dicobalt hexacarbonyl tert-butylacetylene adsorbed on bare TiN(111), ending in Ti, adsorbed without dissociation, 0.68/nm²; r2SCAN+rVV10 (remark: partly dissociated, with a bond stretched by over 18%; may include a change of the slab's magnetic state; the slab's magnetism is unchecked; the slab's magnetism is probably much exaggerated; at best metastable, as a reacted form is lower in r2SCAN+rVV10); length of the shortest adsorbate-to-surface Co-Ti bond: 2.55 Å; length of the shortest adsorbate-to-surface C-Ti bond: 2.09 Å; length of the shortest adsorbate-to-surface O-Ti bond: 2.01 Å; length of the shortest adsorbate-to-surface H-Ti bond: 1.95 Å; largest adsorption-induced change in Co-C bond length: 1.055 Å; largest adsorption-induced change in C-O bond length: 0.254 Å